Task: estimate the PBEsol result for SrMn2As2 in P-3m1 (remark: not the ground state).
Answer: volume 19.6 Å³ per atom

Task: estimate the r2SCAN result for β-molybdenum monoboride (001) in Cmcm (6.1 Å thick).
Answer: surface energy 3.56 J/m²

Task: estimate the PBEsol result for a (101) slab of ZrO2 (zirconia) (≈15 Å thick, O → S substitution at the outermost O sites).
Answer: electron affinity 4.96 eV

Task: estimate the PBE result for 2H-WS2 in P63/mmc.
Answer: computed widest gap near the Fermi level 0.989 eV and computed gap between filled and empty levels 0.989 eV
In the lab, it shows a band gap of 1.4 eV (bulk, indirect).

Q: What does PBE give for Co2IrAl3 in P-3m1?
A: The formation energy is -0.68 eV per atom.

Task: estimate the r2SCAN result for Pb8Se3STe4 in I4/mmm.
Answer: formation energy -0.55 eV per atom

Task: estimate the PBEsol+D3 result for the (010) surface of CdHg2Zn3Se6 in Cm (6.3 Å film) (remark: doubtful: it includes the strain energy of another functional's geometry).
Answer: surface energy 0.51 J/m²

Q: What does r2SCAN give for NbW3 (010) in Cmmm (6.8 Å thick)?
A: The surface energy is 3.34 J/m².

Q: What does LDA give for Pb substituting for Sb in YGe2SbTe5 in P3m1 (1 in 4) (remark: doubtful: it includes the strain energy of another functional's geometry)?
A: The substitution energy is -0.12 eV.

Q: What does PBEsol give for the (010) surface of B33 ZrNi in Cmcm (9.9 Å film)?
A: The density of states within about 0.2 eV of the Fermi level is 0.901 states/eV per atom.

Q: What does r2SCAN+rVV10 give for neutral interstitial Mn (Mn_i) in Mn2V2O7 (manganese pyrovanadate) in C2/m (33 atoms per supercell)?
A: The net spin moment of the cell is 37 μB and the largest spin moment on one atom is 3.868 μB.

Task: estimate the optB88-vdW result for a neutral interstitial H atom (H_i) in TaMoC2 in P-6m2 (36 atoms per supercell).
Answer: density of states within about 0.4 eV of the Fermi level 0.478 states/eV per atom

Task: estimate the PBEsol result for a (001) slab of CaMoO4 (calcium molybdate) (≈8 Å thick, O → Se substitution at the outermost O sites).
Answer: ionization energy 5.74 eV

Q: What does HSE06 give for Si substituting for Ga (site 4 of 6) in Ga6PAs5 in P3m1 (1 in 18) (remark: doubtful)?
A: The computed widest gap near the Fermi level is 0.924 eV, the net spin moment of the cell is 0.468 μB and the largest spin moment on one atom is 0.037 μB.

Task: estimate the SevenNet-0 (machine-learned potential) result for the (001) surface of rock-salt HfN in Fm-3m (15.9 Å film).
Answer: surface energy 1.06 J/m²

Q: What does PET-OMat-S (machine-learned potential) give for neutral antisite Te on the Hg sublattice (Te_Hg) (site 3 of 6) in Hg6STe5 in P3m1 (36 atoms per supercell, pure elements as reference)?
A: The formation energy is 1.17 eV.